Calculated properties

formula, space group, system, theory, ionisation energy [eV]
trigonal ordered LiNbSe1.5S0.5 (11-20), P3m1, 5.2-Å-thick slab, HSE06, 4.93